Crystal, Space group, System, Theory, Spin density integrated over the atom's Voronoi cell [electrons]
monoclinic hafnium(IV) oxide, "P21/c, monoclinic", "Nb atom occupying a Hf lattice site (Nb_Hf), charge 0, spin 1/2, about C1 symmetry, nucleus: Hf with 7 O at 2.05 to 2.24 Å, 3.4 Å from the atom with the most spin", PBEsol on HSE06 geometries, 0.011